We ran GGA-PBEsol on the neutral point defect Vac_In (site 1 of 3) in In3GaP4 (Cm) (32-atom cell, from the pure elements) (remark: doubtful) and found that its formation energy E_f is 3.9 eV. When Mo3Ru (Fm-3m) is calculated with MACE-MPA-0 (machine-learned potential), the bulk modulus K is 273 GPa. When the (010) surface of Cd3ZnSe2Te2 (Cm) (8.9 Å film) is calculated with GGA-PBE, the calculated E_g (direct) is 1.408 eV. We ran GGA-PBEsol on TaFeBi (F-43m) and found that its electron band mass is 0.37 m_e. We ran r²SCAN on the point defect In_Pt in vacancy-ordered double perovskite cesium hexabromoplatinate (1 in 4) and found that its unit-cell parameter a is 10.81 Å, its average distance from the dopant site to its 6 nearest neighbors is 2.698 Å and its volumetric strain based on volume per atom is 0.232 %. When the (11-20) surface of Zn3SeTe2 (P3m1) (4.2 Å film) is calculated with HSE06@PBE, the IP is 6.0 eV. In experiments on the (110) surface of ZnSe (F-43m), the surface energy is 0.6 J/m² ((110) face, fracture energy, fracture experiments). When the (110) zinc blende ZnSe surface (F-43m) (18.3 Å film) is calculated with Stillinger-Weber (force field), the specific surface energy is 1.0 J m-2. We ran rSCAN on a sheet of Bi2Sb4Se9 (remark: doubtful: it includes the strain energy of another functional's geometry) and found that its E_f is -0.3 eV atom⁻¹. When Zr4Al3 (Cmmm) is calculated with LDA, the DOS within ~0.4 eV of E_F is 0.592 states/eV per atom. When Ti2V2SiGe3 (Fmm2) is calculated with GGA-PBE, the DOS within ~0.4 eV of E_F is 0.685 states/eV per atom. We ran vdW-DF-C09 on SnGeSi (C2) and found that its DOS within ~0.4 eV of E_F is 0.105 states/eV per atom. When the neutral point defect Vac_Ru in KBa3Ru2O9 (P6_3/mmc) (30-atom cell) is calculated with LDA, the net μ_spin per cell is 7.98 μB and the maximum spin magnetic moment on a single atom is 1.398 μB.